Calculated properties

DFT (r2SCAN) gives intermetallic Co2Ni (No. 12) a mean Bader charge (Co) of 0.09 e and a mean Bader charge (Ni) of -0.18 e. DFT (r2SCAN) gives Ba2Co4Ge3As (Amm2) a mean Bader charge (Ba) of 1.29 e, a mean Bader charge (Co) of 0.00 e, a mean Bader charge (Ge) of -0.58 e and a mean Bader charge (As) of -0.83 e. DFT (r2SCAN) predicts that intermetallic Ca2Ag3Sn5 (No. 36) has a mean Bader charge (Ca) of 1.39 e, a mean Bader charge (Ag) of -0.58 e and a mean Bader charge (Sn) of -0.21 e. DFT (r2SCAN) gives the barium zinc silicide Ba2Zn2Si3 (No. 63) a mean Bader charge (Ba) of 1.15 e, a mean Bader charge (Zn) of 0.03 e and a mean Bader charge (Si) of -0.79 e.